First-principles data

| compound | symmetry | functional | E_form [eV atom⁻¹] |
|---|---|---|---|
| NaCa3FeO5 | C2/m | r2SCAN+U | -2.61 |
| ilmenite-type MnGeO3 | R-3 | r2SCAN+U | -2.00 |